Stillinger-Weber (force field) gives monoclinic CdSSe2TeZn3 (space group Pm) a S-wave velocity of the polycrystalline material of 2.518 km/s and an elastic-constant Debye temperature TD of 287.6 K. r2SCAN meta-GGA predicts that tetragonal GaGd3O (space group P-4m2) has a S-wave velocity of the polycrystalline material of 2.326 km/s and an elastic-constant Debye temperature TD of 277.2 K. PET-MAD-S 1.6 (machine-learned potential) predicts that monoclinic Al2Ga2S7Sr2Te (space group Cm) has a S-wave velocity of the polycrystalline material of 2.461 km/s and an elastic-constant Debye temperature TD of 279.3 K. DFT (PBEsol) gives tetragonal LaNbRu3Ta (space group I4/mmm) a S-wave velocity of the polycrystalline material of 2.440 km/s and an elastic-constant Debye temperature TD of 313.6 K. DFT (PBEsol) gives LaAuOS (space group Cmme) a S-wave velocity of the polycrystalline material of 2.002 km/s and an elastic-constant Debye temperature TD of 251.1 K. DFT (PBEsol) gives monoclinic AlAsGa3P3 (space group Pm) a S-wave velocity of the polycrystalline material of 3.440 km/s and an elastic-constant Debye temperature TD of 413.6 K. DFT (PBEsol) predicts that hexagonal AsLi6Sb (space group P-6m2) (1:1 superlattice) has a S-wave velocity of the polycrystalline material of 3.088 km/s and an elastic-constant Debye temperature TD of 389.8 K. DFT (PBEsol) predicts that rhombohedral Al3GaInP5 (space group R3m) has a S-wave velocity of the polycrystalline material of 3.645 km/s and an elastic-constant Debye temperature TD of 435.7 K.